DFT results

When the (111) surface plane of MgPPd (F-43m) is calculated with DFT-r2SCAN, the surface energy is 0.7 J/m².